Simulation summary

1. NbN (Fm-3m), in shear on (110) along [1-10], other stresses relaxed: DFT (r2SCAN) (remark: not checked against measurements; in r2SCAN the structure is unstable, or nearly so, even before it's strained; earlier instabilities weren't tested) engineering shear strain at peak shear stress 17.5 %